First-principles data

Compound, Symmetry, Case, Theory, Result
MgAl2Ge2, P-3m1, -, r²SCAN, E_form -0.1 eV/atom
SmMn₂O₅ mullite, -, -, r2SCAN+U, cell volume per atom 11 Å³ per atom
Hg₇AuIn₃₂Se₂₄, "P1, triclinic", (001) facet, r2SCAN+rVV10, surface formation energy 0.4 J m-2
Mn₂VGe, "Fm3̄m, cubic", -, r²SCAN, G 46 GPa; Young's modulus (Y) 121 GPa
Ba₂Zn₃Si, "Fmmm, orthorhombic", -, r²SCAN, ρ 4.98 g/cc; E_compound − E_competing phases 42 meV/atom; E_coh 2.51 eV/atom; D(EF) 0.40 per eV per atom
Cd₂SnSiP₄, "I4̄, tetragonal", (101) facet, r2SCAN+rVV10, surface formation energy 1.0 J m-2
LiMnB₂O₅, "P2₁/c, monoclinic", -, r2SCAN+U, cell volume per atom 10 Å³ per atom
BiMg₂FeO₆, "R3, rhombohedral", -, HSE, computed electronic band gap 2.7 eV